| Formula | Space group | Functional | Result | experiment |
|---|---|---|---|---|
| Sc4In2GaN7 | R3m, rhombohedral | DFT (r2SCAN) | mass per unit volume 5.979 g/cm^3; mean nearest-neighbour (NN) spacing 2.236 Å; unit-cell edge length a 3.199 Å; length of lattice vector c 54.25 Å; average nearest-neighbor distance at the 6-coordinate Ga site 2.186 Å | - |
| TaCu2Al3 | P4mm | DFT (r2SCAN) | mass per unit volume 7.427 g/cm^3; mean nearest-neighbour (NN) spacing 2.626 Å; unit-cell edge length a 2.769 Å; length of lattice vector c 11.35 Å; average nearest-neighbor distance at the 12-coordinate Cu site 2.687 Å | - |
| Na4SiCN4 | C2/m, monoclinic | DFT (r2SCAN) | mass per unit volume 2.185 g/cm^3; mean nearest-neighbour (NN) spacing 1.804 Å; unit-cell edge length a 11.41 Å; b 5.027 Å; length of lattice vector c 5.002 Å; lattice angle β of the conventional cell 95.07 degrees | - |
| Rb2TiCl4Br2 | I4/mmm, tetragonal | hybrid DFT (HSE06) | mass per unit volume 3.095 g/cm^3; mean nearest-neighbour (NN) spacing 2.670 Å; unit-cell edge length a 7.319 Å; length of lattice vector c 10.42 Å; average nearest-neighbor distance at the 6-coordinate Ti site 2.397 Å | - |
| Ga2Si2O7 | C2/m, monoclinic | DFT (r2SCAN) | mass per unit volume 4.459 g/cm^3; mean nearest-neighbour (NN) spacing 1.676 Å; unit-cell edge length a 6.263 Å; b 8.101 Å; length of lattice vector c 4.669 Å; lattice angle β of the conventional cell 104.7 degrees | - |
| HfTaWMo | Cmm2 | DFT (r2SCAN) | mass per unit volume 15.22 g/cm^3; mean nearest-neighbour (NN) spacing 2.747 Å; unit-cell edge length a 3.270 Å; b 4.730 Å; length of lattice vector c 9.021 Å; average nearest-neighbor distance at the 14-coordinate Hf site 3.051 Å | - |
| Cd3Mg2S5 | I-4m2 | DFT (r2SCAN) | mass per unit volume 3.738 g/cm^3; mean nearest-neighbour (NN) spacing 2.490 Å; unit-cell edge length a 4.102 Å; length of lattice vector c 28.84 Å; average nearest-neighbor distance at the 4-coordinate Mg site 2.456 Å | - |
| YRbO2 | R-3m, rhombohedral | hybrid DFT (HSE06) | mass per unit volume 4.403 g/cm^3; mean nearest-neighbour (NN) spacing 2.367 Å; unit-cell edge length a 3.507 Å; length of lattice vector c 21.93 Å; average nearest-neighbor distance at the 2-coordinate Rb site 2.550 Å | a = 3.48, c = 19.5 Å (α-NaFeO2 type) |
| MgCd3TeS2Se | Pm, monoclinic | DFT (r2SCAN) | mass per unit volume 4.698 g/cm^3; mean nearest-neighbour (NN) spacing 2.554 Å; unit-cell edge length a 6.987 Å; b 4.310 Å; length of lattice vector c 7.421 Å; lattice angle β of the conventional cell 90.28 degrees | - |
| Sn2CdS2Se | P3m1, trigonal | DFT (r2SCAN) | mass per unit volume 5.645 g/cm^3; mean nearest-neighbour (NN) spacing 2.827 Å; unit-cell edge length a 4.096 Å; length of lattice vector c 9.981 Å; average nearest-neighbor distance at the 6-coordinate Sn site 2.932 Å | - |
| InBPAs | Pmm2, orthorhombic | DFT (r2SCAN) | mass per unit volume 5.046 g/cm^3; mean nearest-neighbour (NN) spacing 2.215 Å; unit-cell edge length a 3.627 Å; b 3.705 Å; length of lattice vector c 5.669 Å; average nearest-neighbor distance at the 4-coordinate B site 2.133 Å | - |
| MgZrN2 | R-3m, rhombohedral | DFT (r2SCAN) | mass per unit volume 5.207 g/cm^3; mean nearest-neighbour (NN) spacing 2.238 Å; unit-cell edge length a 3.212 Å; length of lattice vector c 15.37 Å; average nearest-neighbor distance at the 6-coordinate Zr site 2.222 Å | - |